Simulation summary

Compound, Space group, Method, Remark, Result
RaSi2P2, "P4_2mc, no. 105", r2SCAN, -, calculated lowest direct bandgap 1.31 eV; bandgap calculated with spin–orbit coupling (SOC) 1.16 eV
MgRh4Al3, "P4/mmm, no. 123", r2SCAN, "metallic, and in good metals electrons carry most of the heat", bulk/shear modulus ratio 1.69; longitudinal sound velocity 6.57 km s⁻¹; transverse acoustic velocity 3.78 km s⁻¹; Debye sound velocity vD 4.20 km s⁻¹; θD 526 K; glass limit of κ_lat 1.4 W/m·K